## ZnInGaO4 [R3m, no. 160], N_O, 1×10²⁰ cm⁻³ neutral defects on Ga3Zn1-coordinated oxygen sites of the ordered structure, 1 unpaired spin each
HSE06 (partly with r2SCAN force constants) + T-matrix and Boltzmann transport results
remark: the same calculation in r2SCAN missed its lab check; leaves out scattering by the defect's spin or reorientation; the real, disordered material conducts heat much less well
lattice thermal conductivity at 300 K (perpendicular to c): 27.8 W/(m K)
lattice thermal conductivity at 300 K (along c): 19.4 W/(m K)

## the aqueous equilibrium [CoF5(H2O)]²⁻ ⇌ [CoF5(OH)]³⁻ + H⁺
PBE0-D3(BJ)/SMD//B3LYP-D4 with no outer waters and a literature proton hydration energy results
remark: the same calculation in ωB97M-V/SMD missed its lab check; the method's mean absolute error on like measurements is 4.1 log units; a species may have a lower form
pKa at 25 °C: 9.6

## elementary step CH3C(O)CC(CH)O* + O* → CH2C(O)CC(CH)O* + OH* on Ir(211)
r2SCAN+rVV10//rev-vdW-DF2 results
remark: the same calculation in rev-vdW-DF2 missed its lab check
activation barrier from the separately adsorbed reactants: 1.36 eV

## C2H2* → 2 CH* on N/Ti-terminated TiN(100)
harmonic transition-state theory on r2SCAN+rVV10//rev-vdW-DF2 results
remark: the same calculation in rev-vdW-DF2 missed its lab check on barriers
log10 of the forward rate constant in s⁻¹ (200 °C): -3.6
log10 of the forward rate constant in s⁻¹ (300 °C): -0.8
log10 of the forward rate constant in s⁻¹ (400 °C): 1.2
log10 of the backward rate constant in s⁻¹ (300 °C, per site at unit coverages): 7.4
log10 of the reaction probability per collision from the gas (300 °C): -10.4

## H interstitial in amorphous In-Ga-O (In:Ga = 1:5), structure 3, 180 atoms per cell
r²SCAN results
remark: a learned potential made the glass; not checked against measurements
mean energy over all O sites, relative to the most stable form found (charge +1): 1.28 eV
standard deviation of the energy over all O sites (charge +1): 0.42 eV

## the aqueous equilibrium [MoO2(C6H6O7)(OH)]⁻ ⇌ [MoO2(C6H5O7)(OH)]²⁻ + H⁺, ligand, in any protonation state: citrate
r2SCAN-D4/SMD//B3LYP-D4 with 12 explicit outer waters results
remark: the same calculation in ωB97M-V/SMD missed its lab check; the method's mean absolute error on like measurements is 2.6 log units
pKa at 25 °C: 3.7

## ZrO2 with an amorphous structure, one H2O molecule, at the minimum-energy site of one simulation cell, centre 2.12 Å from the closest atom of the guest-free glass, closest contact H···O = 1.31 Å
rev-vdW-DF2 on r2SCAN+rVV10 geometries results
remark: not checked against measurements; a learned potential made the glass; bonds of the glass change; for the intact gas, which may also react with the glass
solution energy (from the free gas, negative if bound): -0.80 eV

## the gas-phase ion-pair formation e⁻ + NiMe2 → NiMe⁺ + CH3⁻ + e⁻
CCSD(T)//ωB97X-D3(BJ) results
remark: not checked against measurements; a ground state's spin is unsure
thermochemical threshold energy at 0 K: 9.87 eV

## (101)-oriented α-cristobalite SiO2 with a single-silanol surface concentration of 4.9 × 10¹⁴ cm⁻², C atom (in a molecule with no bond to the surface; bonded to 2 H, O and C; one of 3 alike) of intact adsorbed (3-aminopropyl)triethoxysilane, surface coverage 0.61 nm⁻²
PBEsol ΔSCF on r2SCAN+rVV10 geometries results
remark: not checked against measurements
core-level C 1s binding-energy shift (relative to C bonded to 2 H, O and C in gaseous APTES): 0.44 eV

## GeSi3 [P-4m2, no. 115], Cu_Si, ordered alloy, Wyckoff position 2g with 2 Si and 2 Ge neighbors at an average distance of 2.38 Å
DD-RSH-CAM results
remark: a charge may not be stable; a further charge may be stable; this method missed its lab check
lowest stable charge: -2 e

## hexagonal La2O3, V_La, spin magnetic moments of 1 and 0 μB in charge states 0 and -1, respectively, metastable in charge state -1
HISS results
remark: the same atoms are lower as another defect; the host also self-traps holes; from an extrapolated curve; such barriers missed their lab check, and real ones can be far lower
classical capture barrier from the configuration-coordinate curves (hole capture at charge -1): 0.00 eV

## LuNiP [P63/mmc], r2SCAN structure
r2SCAN + spin-orbit coupling + Boltzmann transport with a constant mean free path results
remark: the same calculation in r2SCAN missed its lab check
apparent carrier density from the size of the mean Hall coefficient at 295 K: 4.67 ×10²² cm⁻³
Hall mobility at 295 K per nm of mean free path: 0.800 cm²/(V s)

## Cl-transfer step from adsorbed RhCl(PF3) to the Rh(111) surface, RhCl(PF3)* → Rh(PF3)* + Cl*
optB88-vdW//rev-vdW-DF2 results
remark: the same calculation in rev-vdW-DF2 missed its lab check
activation barrier from the adsorbed reactant: 0.39 eV

## Ru(0001)-(2×2) with 0.25 ML of O in hcp sites, surface Ru atom (bonded to H, O and 9 Ru; 1.1 Å below the adsorbate-free surface's top heavy atom; one of 2 alike) beside reacted SiHCl3 (split into Cl2Si (on O and Ru), H (on Ru) and Cl (on Ru)), surface coverage 0.99 nm⁻²
r2SCAN+rVV10 results
remark: other products may be lower
bond length Ru-H: 1.88 Å
bond length Ru-O: 2.01 Å
shortest bond length Ru-Ru: 2.56 Å
longest bond length Ru-Ru: 2.84 Å

## clean tungsten (110) surface, MoCl5 adsorbed on a full inhibitor layer of butyl(dimethylamino)dimethylsilane (bound by SiMe2(nBu)(NMe2) → SiC8H20N* + ½ H2; 2.0 per nm²), less one molecule per cell,, 1.48 nm² supercell
rev-vdW-DF2//r2SCAN+rVV10 results
remark: not checked against measurements; its electronic state is in doubt
molecular adsorption energy (negative if bound): -6.20 eV

## ZrAl3(101) surface [I4/mmm, no. 139], outer planes as cut: Al/Al/Al/Al at depths of 0.0/0.5/1.0/1.5 Å, number 1 by rising energy of 2 such terminations, which differ deeper down, axes: 4.0 × 4.0 × 17.3 Å
rev-vdW-DF2 results
remark: not checked against measurements
surface energy (at mid-range chemical potentials): 1.70 J/m2
surface energy (Al-poor limit): 1.91 J/m2
surface energy (Al-rich limit): 1.50 J/m2